Calculated properties

formula & space group & theory & remark & net magnetic moment [μB per atom] \\
\hline
MnNbS2 & R3m & r2SCAN+rVV10 & the magnetic order is undecided & 0.00 \\
Cr6PdGa4 & I4/mmm & r2SCAN & - & 0.00 \\